Simulation summary

Q: What does r2SCAN molecular dynamics give for a recoiling W atom in WS2 (2H polytype, bonded to 6 S, 150-atom cell at 0 K, at r2SCAN+rVV10's lattice, kicked about 3° off [10-10], 65° from pointing at a bonded neighbour, on a line that passes 1.4 Å from the W atom 2.8 Å ahead) (remark: not checked against measurements; the damage lies in a narrow window, as a stronger kick left none; from the kinematics of one head-on collision with a free atom)?
A: The minimum incident H ion energy to transfer the threshold displacement energy (any surviving defect) is 1580 eV, the minimum incident He ion energy to transfer the threshold displacement energy (any surviving defect) is 410 eV, the minimum incident B ion energy to transfer the threshold displacement energy (any surviving defect) is 163 eV, the minimum incident F ion energy to transfer the threshold displacement energy (any surviving defect) is 101 eV, the minimum incident Ar ion energy to transfer the threshold displacement energy (any surviving defect) is 58.3 eV and the minimum incident As ion energy to transfer the threshold displacement energy (any surviving defect) is 41.6 eV.

Q: What does transition-state theory on r2SCAN+rVV10 give for the etch step (*Ge)GeH2Cl + HF(g) → *GeH + GeH2ClF(g) (HF breaking the last Ge-Ge back bond) on hydrogen-terminated germanium (111) with one Ge-H bond per top-layer atom (periodic slab with a lateral area of 1.25 nm²) (remark: this method missed its lab check on barriers)?
A: The log10 of the reaction rate per free site in s⁻¹ from the gas phase at 1 Torr and 25 °C is -22.9, the log10 of the reaction rate per free site in s⁻¹ from the gas phase at 1 Torr and 250 °C is -11.8, the log10 of the reaction rate per free site in s⁻¹ from the gas phase at 1 Torr and 600 °C is -5.8, the log₁₀ of the surface reaction rate constant k (s⁻¹) from the adsorbed state at 25 °C is -18.6, the log₁₀ of the surface reaction rate constant k (s⁻¹) from the adsorbed state at 250 °C is -5.5 and the log₁₀ of the surface reaction rate constant k (s⁻¹) from the adsorbed state at 600 °C is 1.4.

Task: estimate the TASK result for N on Si's site near the interface of pseudomorphic Si0.75Ge0.25 on Si(001) (3.1 Å deep in Si0.75Ge0.25, measured from interface 1, 4-fold coordinated by Si) (remark: one site in one model; shallow levels aren't counted).
Answer: charge state with minimum formation energy at the Si0.75Ge0.25 VBM 0.00 e and q (E_F at Si0.75Ge0.25 CBM) -1 e

Task: estimate the DD-PBE0 on HSE06 geometries result for the vacancy–W complex (VIn–WIn) in IGZO (No. 10) (Ga and Zn ordered in rows, charge -1, spin 1/2, on the In site with 6 O at a mean 2.19 Å and the In site with 6 O at a mean 2.19 Å, about C1 symmetry, nucleus: In with 6 O at 2.09 to 2.25 Å, 3.27 Å from the atom with the most spin) (remark: sensitive to the k-mesh; the isotropic part lacks core polarization).
Answer: ¹¹⁵In isotropic hyperfine constant 537 MHz and ¹¹⁵In dipolar hyperfine coupling T (A∥ = A_iso + 2T) 7.66 MHz

Q: What does HSE06 ΔSCF on r2SCAN geometries give for a Ga atom (neighbours O at 1.80, 1.81 and 1.93 Å; H at 1.65 Å; nearest metal Ga at 3.01 Å; 1.65 Å from the defect) at an O vacancy holding one H (charge +1; as H on metal; the missing O was bonded to 1 In, 2 Ga and 1 Zn; nearest metals Ga at 1.8 Å, Zn at 2.2 Å, In at 2.4 Å, Ga at 3.1 Å and Zn at 3.5 Å) in amorphous phase of In-Ga-Zn-O with 2:3:1 cation stoichiometry (remark: not checked against measurements; a learned potential made the glass; includes a lasting rearrangement of the glass; without the cell's charged background, about 0.2 eV higher per unit of positive charge)?
A: The Ga 2p core-level binding energy shift relative to the Ga average in the defect-free film is 0.10 eV.

Q: What does PBEsol give for a (40-41)-oriented surface of cobalt (No. 194) (unreconstructed stepped surface, (10-10) terraces with closely spaced top two planes, PBEsol minimum-energy edge termination with 8-fold coordinated Co as its least coordinated atom) (remark: not checked against measurements)?
A: The E_surf is 2.8 J/m².
In experiments on Co (Fm-3m), the mean surface energy is 2.282 J/m² (high temperature, near melting point).

Q: What does r2SCAN+rVV10 give for an Y substitutional on Sb (YSb) in stibnite (antimony trisulfide) (Wyckoff 4c, CN = 5 (S), d_avg = 2.70 Å)?
A: The shortest Y–S separation, defect charge +2 is 2.70 Å, the off-center distance of the Y dopant, charge state +2 is 0.89 Å, the shortest Y–S separation, defect charge 0 is 2.77 Å, the off-center distance of the Y dopant, charge state 0 is 0.45 Å, the shortest Y–S separation, defect charge -2 is 2.77 Å and the off-center distance of the Y dopant, charge state -2 is 0.42 Å.

Task: estimate the r2SCAN ΔSCF result for a Zn atom (with a share of the trapped electrons; neighbours O at 1.92, 2.00 and 2.02 Å; nearest metal Zn at 2.41 Å; 1.82 Å from the defect) at an O vacancy with one H 3.7 Å away (charge -1; as H on metal; the missing O was bonded to 1 In and 2 Zn; the metals nearest to the vacant site are Zn at 1.7 Å, In at 1.8 Å, Zn at 1.8 Å, Zn at 3.0 Å and In at 3.4 Å) in In-Zn-O in the amorphous phase (In:Zn at. ratio 2:1) (remark: not checked against measurements; a learned potential made the glass; it may ionize in a larger cell; metals trap two of the electrons, and in HSE06 such forms are almost never as stable as charge +1; without the cell's charged background, about 0.2 eV higher per unit of positive charge).
Answer: Zn 2p core-level binding energy shift relative to the Zn average in the defect-free film -0.39 eV

Task: estimate the HSE06-D3(BJ)//r2SCAN+rVV10 result for the reaction SiH(NMe2)3 → SiH(NMe2)2* + NMe2* (dissociative adsorption) on bare Si(100), with buckled dimers (p(2×2)) (1.18 nm² cell) (remark: not checked against measurements; other bonds change too).
Answer: ΔE_rxn (separated reactants → product) -2.98 eV

Task: estimate the r2SCAN on HSE06 geometries result for the Zn–Zn complex (ZnAl–ZnAl) in alpha-alumina (No. 167) (charge -1, spin 1/2, about C1 symmetry, nucleus: Zn with 6 O at 1.92 to 2.16 Å, part of the defect, 2.08 Å from the atom with the most spin) (remark: HSE06, which gave the structure, may spread the hole too far; the isotropic part lacks core polarization).
Answer: a_iso(⁶⁷Zn) -31.0 MHz and axial component (A∥ − A_iso)/2 of the ⁶⁷Zn hyperfine tensor 11.2 MHz

Q: What does r2SCAN give for the Zr–Ge complex (ZrAl–GeAl) in wurtzite aluminum nitride (charge state 0) (remark: such values missed their lab check)?
A: The N 1s core-electron binding energy shift ΔCEBE referenced to defect-free bulk (initial-state model, mean of 2 atoms at a distance of 4.2 Å from the defect centre) is -0.59 eV and the initial-state N 1s core-level binding energy shift relative to the pristine crystal for an atom 5.7 Å from the defect center is -0.29 eV.

Task: estimate the RPBE//rev-vdW-DF2 result for HF adsorbed on Si-terminated ZrSi2(021) (axes c < a < b) (remark: the same calculation in rev-vdW-DF2 missed its lab check).
Answer: adsorption energy (negative values indicate binding) -0.14 eV

Task: estimate the r2SCAN+rVV10//rev-vdW-DF2 result for the reaction AlClF* → AlF* + Cl* on Al-terminated NiAl(100) (remark: the same calculation in rev-vdW-DF2 missed its lab check).
Answer: transition-state energy relative to the adsorbed reactant 0.41 eV

Task: estimate the r2SCAN+rVV10 result for an O vacancy near the interface of HfO2/SiO2 on Si(110) (0.4 Å into the amorphous SiO2 from interface 3, the second interface of SiO2 with HfO2, total charge 0, reaction: Si-Si + H2 → Si-H + H-Si) (remark: one path at one site in one model; not checked against measurements).
Answer: reverse barrier 2.40 eV

Q: What does rev-vdW-DF2 with HSE06 band edges give for a Bi substitutional on Mg (BiMg) in MgZn3Se4 (No. 215) (atomically ordered alloy, each species in equilibrium with its pure elemental phase) (remark: not checked against measurements)?
A: The defect formation enthalpy with the Fermi energy at midgap is 3.01 eV and the preferred defect charge q with the electron chemical potential at mid-gap is 1 e.

Task: estimate the rev-vdW-DF2 result for gaseous Hf(C7H14NO)4 (C7H14NO has SMILES CC(C)N=C([O-])C(C)C) (from the crystal with space group P-1, Z = 4 per primitive cell, hypothetical packing taken from the Zr analogue).
Answer: electric dipole moment 0.27 D, mean Hf-O bond length 2.204 Å and mean Hf-N bond length 2.271 Å

Task: estimate the PBE0-D3(BJ)/SMD//B3LYP-D4 result for the oxidation of the Si–Si bond in the silicon cluster model SiH2(OH)-SiH3 by ClO⁻ in aqueous solution (3 additional explicit water molecules, 1 M etchant, single-step oxidation) (remark: this method missed its lab check; only the oxidant's O transfer was searched, and its Cl transfer may be much faster).
Answer: Gibbs free energy barrier at 25 °C (largest rise from the reactants or any preceding minimum) 41.3 kJ mol⁻¹ and lg(k/s⁻¹) per bond from Eyring theory at 25 °C and c(etchant) = 1 mol/L 5.6

Task: estimate the RPBE on r2SCAN+rVV10 geometries result for a polar Pca2_1 Hf0.5Zr0.5O2(111) slab between the (0001) faces of two ruthenium electrodes shorted together (6 cation planes thick, ordered alloy, hcp Ru strained to fit the film, abrupt single-domain model, polarization counted from cubic fluorite, with Mg in place of all the outermost cations and 1 O removed for each outermost cation at its top interface, polarized away from the top interface) (remark: not checked against measurements).
Answer: out-of-plane electric field E_film (negative if opposed to the polarization P) -6.2 MV/cm

Q: What does HSE06-D3(BJ)//r2SCAN+rVV10 give for the etch step (*Ge)2GeCl2 → the surface without it + GeCl2(g) (GeCl2 leaving; once the site has reacted with 1 HCl) on Si0.5Ge0.5(100)-2×1 with one Cl saturating the dangling bond of each dimer atom (at the Ge that starts bonded to Cl at 2.17, Cl at 2.18, Ge at 2.45 and Ge at 2.46 Å, whose 2.45 Å bond breaks, whose 2.46 Å bond breaks, 1.22 nm² cell) (remark: includes the strain of a crowded layer; its k-points omit Γ, so the gap may be too wide; one random arrangement of the alloy)?
A: The calculated thin-slab bandgap (before the etch step, surface states included) is 1.93 eV, the pre-reaction highest occupied energy level of the slab with respect to vacuum is -6.62 eV, the slab conduction band minimum (CBM) including surface states, relative to vacuum, before reaction is -4.69 eV, the calculated thin-slab band gap including surface states after the reaction step and removal of any gaseous product is 0.97 eV, the highest occupied eigenvalue of the reacted slab, referenced to the vacuum level, with no gas-phase products present is -6.60 eV and the E_LUMO − E_vac of the slab (after the step, any gaseous product desorbed) is -5.63 eV.

Task: estimate the RPBE result for a single In adatom on the Pt(111) surface (remark: the same calculation in r2SCAN+rVV10 missed its lab check on metal adatoms).
Answer: E_ad, free-atom reference (negative for exothermic adsorption) -3.261 eV

Task: estimate the ωB97X-D3(BJ) result for gaseous Hf(CH3N(CH3)NH)(N(CH3)2)3.
Answer: electric dipole moment 2.32 D

Q: What does r2SCAN give for a Ge dangling bond (backed by three Si) near the interface of SiO2 on relaxed Si0.75Ge0.25(001) (0.5 Å into the Si0.75Ge0.25 from interface 2, total charge 0, reaction: Ge• + H2O → Ge-OH + H) (remark: one path at one site in one model; the released atom ends up bonded, not free; not checked against measurements)?
A: The reverse barrier is 0.68 eV.

Q: What does PBEsol on r2SCAN geometries give for palladium in place of an copper atom in amorphous Cu50Zr50 (average over sites) (remark: not checked against measurements; a learned potential made the glass; some hops end in hardly any well; sites were chosen for an easy hop of the host's atom)?
A: The E_m (hop into adjacent Cu vacancy) is 0.77 eV.

Task: estimate the DD-PBE0 on HSE06 geometries result for B on Ga's site next to P on N's site in wurtzite GaN (P63mc) (charge +1, spin 1/2, about Cs symmetry, nucleus: B with 3 N at 1.57 to 1.58 Å and 1 P at 2.15 Å, part of the defect, 2.15 Å from the atom with the most spin) (remark: this charge is never the stable one).
Answer: ¹¹B isotropic HFCC -19.9 MHz, axial part b of the boron-11 hyperfine tensor (where A∥ = a + 2b) 4.41 MHz, ¹¹B quadrupolar coupling constant C_Q 2.09 MHz and atomic spin population (Voronoi partitioning) 0.055 electrons